At the r2SCAN meta-GGA level, ScIrSb [F-43m] shows a states at the Fermi level of 0.82 per eV per atom. According to r2SCAN meta-GGA, AgCu2Mg3Y3 [P-62m, No. 189] has a states at the Fermi level of 0.81 per eV per atom. According to r2SCAN meta-GGA, La5Ge2Bi [I4/mcm, No. 140] has a states at the Fermi level of 0.77 per eV per atom. At the r2SCAN meta-GGA level, Sn2GaCa [P4/mmm, No. 123] shows a states at the Fermi level of 0.41 per eV per atom. According to r²SCAN+rVV10, Pd3Rb4Br10 [I4/mmm, No. 139] has a states at the Fermi level of 0.18 per eV per atom. At the r2SCAN meta-GGA level, Cu4Ti3Ge4 [Immm, No. 71] shows a states at the Fermi level of 0.37 per eV per atom. At the r2SCAN meta-GGA level, RhZrHf [I4mm, No. 107] shows a states at the Fermi level of 0.69 per eV per atom. At the r2SCAN meta-GGA level, ZrCo6Al5 [Cmmm] shows a states at the Fermi level of 0.25 per eV per atom. According to r2SCAN meta-GGA, Al6PtDy2Si4 [R-3m, No. 166] has a states at the Fermi level of 0.21 per eV per atom. According to r²SCAN+rVV10, Y4SbTe3 [Pm-3m, No. 221] has a states at the Fermi level of 0.48 per eV per atom. At the r2SCAN meta-GGA level, In2Ru3Y12 [I4/mmm, No. 139] shows a states at the Fermi level of 0.78 per eV per atom. At the r2SCAN meta-GGA level, Sc4AgP [F-43m] shows a states at the Fermi level of 0.87 per eV per atom.